DFT results

compound  case  theory  remark  force acting on the projectile [eV/Å]  internuclear distance between the projectile and the closest O atom [Å]  signed depth of the projectile from the uppermost host atom (positive downward) [Å]  E_kin,proj [eV]
bare α-quartz SiO2(0001), siloxane-reconstructed  one impact of a neutral 25 eV Ar atom, perpendicular impact, aimed 1.66 Å laterally from a surface O at the very top and 1.59 Å from a deeper O 0.2 Å beneath the top, 0 K slab, at the instant of greatest force on the projectile  r2SCAN molecular dynamics  one trajectory, not a mean  12.6  1.93  -0.67  16.07